We ran B3LYP-D4/C-PCM with no outer waters on aqueous [In(C3H4N2)2(OH)(H2O)3]²⁺ (octahedral, singlet, ligand bound by 2 ring N, protonated at ring N ×2; ligand, in any protonation state: pyrazole) and found that its highest harmonic wavenumber is 3808 cm-1.
When the aqueous species Pd(HSO4)(H2O)3⁺ (square planar, singlet, ligand bound by 1 sulfuryl O, protonated at sulfuryl O; ligand, in any protonation state: sulfate) is calculated with B3LYP-D4/C-PCM with no outer waters, the highest harmonic wavenumber is 3764 cm-1.
We ran B3LYP-D4/C-PCM with no outer waters on the aqueous [Mg(C6H4O2)(OH)(H2O)2]⁻ ion (trigonal bipyramidal, singlet, ligand bound by 2 phenolic O; ligand, in any protonation state: catecholate) and found that its highest harmonic wavenumber is 3843 cm-1.
We ran B3LYP-D4/C-PCM with no outer waters on [Mo(C2H4NO2)(H2O)4]²⁺ in aqueous solution (octahedral, quartet, ligand bound by 1 amine N and 1 carboxyl O; ligand, in any protonation state: glycinate) and found that its highest harmonic wavenumber is 3795 cm-1.